DFT results

Ga12FeY4 [No. 229], neutral Y_{i}, 34-atom cell | DFT-r2SCAN (remark: doubtful) | net spin magnetization integrated over the cell: 3.28 Bohr magnetons
ZnMoF6, Fe substituting for Mo in a sheet, 1 in 4 | r2SCAN+rVV10 | net spin magnetization integrated over the cell: 10 Bohr magnetons | largest single-site spin moment (m_max): 4.178 Bohr magnetons
Zn3S2Se [No. 156], N_{S} (site 1 of 2), 25% N | DFT (LDA) (remark: doubtful: the moment doesn't fit the electron count, so bands are partly filled on this k-mesh) | net spin magnetization integrated over the cell: 0.641 Bohr magnetons | largest single-site spin moment (m_max): 0.618 Bohr magnetons
NpAsTe [No. 129], Sb_{Te}, 25% Sb | HISS | net spin magnetization integrated over the cell: 13.28 Bohr magnetons | largest single-site spin moment (m_max): 3.689 Bohr magnetons
MnBaP2O7 [No. 2], neutral P_{Mn}, 44-atom cell | DFT-PBEsol | net spin magnetization integrated over the cell: 16 Bohr magnetons | largest single-site spin moment (m_max): 4.250 Bohr magnetons
ZrP2O6F2, neutral Vac_{F} in a sheet, 33-atom cell | r2SCAN+D3(BJ)-ATM | net spin magnetization integrated over the cell: 1 Bohr magnetons | largest single-site spin moment (m_max): 0.148 Bohr magnetons
GdCu4In [F-43m], Hf substituting for Gd, 1 in 4 | DFT-r2SCAN (remark: doubtful) | net spin magnetization integrated over the cell: 21.76 Bohr magnetons | largest single-site spin moment (m_max): 6.843 Bohr magnetons
dolomite-type MnB2SnO6, Ni_{B}, 1 in 8 | r2SCAN+rVV10 | net spin magnetization integrated over the cell: 21 Bohr magnetons | largest single-site spin moment (m_max): 4.420 Bohr magnetons
ordered chalcopyrite zinc tin phosphide, Co_{Sn}, 1 in 8 | DFT-PBEsol | net spin magnetization integrated over the cell: 0.996 Bohr magnetons | largest single-site spin moment (m_max): 0.646 Bohr magnetons
Y2VPO8 [I-4m2], N substituting for O (next to 1 P), 1 in 24 | DFT (LDA) | net spin magnetization integrated over the cell: 1 Bohr magnetons | largest single-site spin moment (m_max): 0.837 Bohr magnetons
HgKRbTe [No. 216], Ba_{K}, 1 in 8 | MGGAC (remark: doubtful: the moment doesn't fit the electron count, so bands are partly filled on this k-mesh) | net spin magnetization integrated over the cell: 0.557 Bohr magnetons | largest single-site spin moment (m_max): 0.006 Bohr magnetons
Ti2CuO5 [No. 15], neutral Vac_{O} (3-fold site), 32-atom cell | r2SCAN+rVV10 (remark: doubtful: the moment doesn't fit the electron count, so bands are partly filled on this k-mesh) | net spin magnetization integrated over the cell: 0.681 Bohr magnetons | largest single-site spin moment (m_max): 0.503 Bohr magnetons
strontium metasilicate [No. 221], Nb_{Si}, 12.5% Nb | OFR2 | net spin magnetization integrated over the cell: 0.999 Bohr magnetons | largest single-site spin moment (m_max): 0.735 Bohr magnetons
TaLa2KO6 [No. 146], Ba_{K}, 1 in 4 | SOGGA | net spin magnetization integrated over the cell: 0.969 Bohr magnetons | largest single-site spin moment (m_max): 0.330 Bohr magnetons
L12 FeNi3, Re_{Ni}, 1 in 24 | DFT-r2SCAN (remark: doubtful) | net spin magnetization integrated over the cell: 39.52 Bohr magnetons
M'-type lutetium tantalate, Cr_{Lu}, 1 in 4 | PBEsol+SOC | net spin magnetization integrated over the cell: 2.998 Bohr magnetons | largest single-site spin moment (m_max): 2.768 Bohr magnetons | magnitude of the largest atomic orbital magnetic moment: 0.051 Bohr magnetons
popovite (Cu5As2O10), neutral Vac_{Cu} (site 3 of 3), 34-atom cell | GAM | net spin magnetization integrated over the cell: 6.972 Bohr magnetons | largest single-site spin moment (m_max): 0.541 Bohr magnetons
Ni2GeO4 [Fd-3m], Sc substituting for Ni, 1 in 8 | DFT-PBEsol | net spin magnetization integrated over the cell: 13 Bohr magnetons | largest single-site spin moment (m_max): 1.542 Bohr magnetons
barium nickelate [No. 186], Zr_{Ba}, 1 in 6 | DFT-r2SCAN | net spin magnetization integrated over the cell: 2 Bohr magnetons | largest single-site spin moment (m_max): 0.636 Bohr magnetons
V3Al [Pm-3n], substitutional Bi impurity at the Al site, sublattice concentration 1/8 | MS0 (remark: doubtful) | net spin magnetization integrated over the cell: 10.68 Bohr magnetons
tellurium trioxide [No. 167], Ta_{Te}, 12.5% Ta | DFT-PBEsol (remark: doubtful) | net spin magnetization integrated over the cell: 0.387 Bohr magnetons | largest single-site spin moment (m_max): 0.020 Bohr magnetons
Ga2SrB2O7 [No. 63], N_{O} (site 4 of 4), 7.14% N | mTASK | net spin magnetization integrated over the cell: 1 Bohr magnetons | largest single-site spin moment (m_max): 0.615 Bohr magnetons
ZnFr2Te2 [No. 15], neutral Vac_{Zn}, 30-atom cell | DFT (LDA) | net spin magnetization integrated over the cell: 1.999 Bohr magnetons | largest single-site spin moment (m_max): 0.217 Bohr magnetons
Rb4HCl2Br [No. 10], neutral Vac_{Cl} (site 2 of 2), 32-atom cell | r2SCAN+D3(BJ)-ATM | net spin magnetization integrated over the cell: 1 Bohr magnetons | largest single-site spin moment (m_max): 0.017 Bohr magnetons
ZnSr2O3 [No. 62], P_{O} (site 1 of 3), 1 in 24 | DFT-r2SCAN | net spin magnetization integrated over the cell: 1 Bohr magnetons | largest single-site spin moment (m_max): 0.386 Bohr magnetons
Nb3Ta3AsP5 [No. 8], neutral Vac_{Ta} (site 1 of 3), 36-atom cell | DFT-PBEsol (remark: doubtful) | net spin magnetization integrated over the cell: 0.427 Bohr magnetons | largest single-site spin moment (m_max): 0.035 Bohr magnetons
Cd2MgTe3 [No. 8], neutral Vac_{Cd} (site 1 of 4), 36-atom cell | DFT-PBEsol (remark: doubtful) | net spin magnetization integrated over the cell: 0.228 Bohr magnetons | largest single-site spin moment (m_max): 0.031 Bohr magnetons
CdRb2Se2O6 [No. 166], As_{O}, 1 in 24 | DFT-r2SCAN | net spin magnetization integrated over the cell: 1 Bohr magnetons | largest single-site spin moment (m_max): 0.409 Bohr magnetons
cinnabar (mercuric sulfide), W_{Hg}, 1 in 12 | r2SCAN+SOC | net spin magnetization integrated over the cell: 2.036 Bohr magnetons | largest single-site spin moment (m_max): 1.520 Bohr magnetons | magnitude of the largest atomic orbital magnetic moment: 0.103 Bohr magnetons
SO3 [P21/c], Sb substituting for S, 25% Sb | DFT (LDA) | net spin magnetization integrated over the cell: 1 Bohr magnetons | largest single-site spin moment (m_max): 0.526 Bohr magnetons
Ni2LaO4 [No. 88], neutral Vac_{O}, 28-atom cell | DFT-r2SCAN | net spin magnetization integrated over the cell: 4 Bohr magnetons | largest single-site spin moment (m_max): 1.334 Bohr magnetons
Ca8SrSb6 [No. 148], neutral Vac_{Sb}, 30-atom cell | DFT-PBEsol (remark: doubtful: it relaxed to a cell whose proportions differ from the given one's by over 8%) | net spin magnetization integrated over the cell: 0.774 Bohr magnetons | largest single-site spin moment (m_max): 0.053 Bohr magnetons